Zr2PdAuGa2 in P3m1, P3m1 order with 25% unlike pairs / r2SCAN (remark: doubtful: it includes the strain energy of another functional's geometry) / energy measured from that of the P-3m1 ordering with an unlike-pair fraction of 25%: -1.816 meV/atom
RbTlAg2Te2 in Pmma, P2/m order with 50% unlike pairs / WC (remark: doubtful: it includes the strain energy of another functional's geometry) / energy measured from that of the P-3m1 ordering with an unlike-pair fraction of 25%: 16.55 meV/atom